Calculated properties

| Compound | Space group | expt. | Functional | Result |
|---|---|---|---|---|
| aluminum phosphate | Pna2_1, no. 33 | AlPO4 (berlinite, P3121): density = 2.62 g/cm³ (calculated from X-ray cell) | r2SCAN+rVV10 | crystallographic density Dx 2.05 g/cm³; signed distance to the hull of all other phases (positive above) 37 meV per atom; E_coh 5.97 eV/atom |
| NiSnTe3 | Pnma, no. 62 | - | r2SCAN+rVV10 | magnetization M 0.00 μ_B/atom |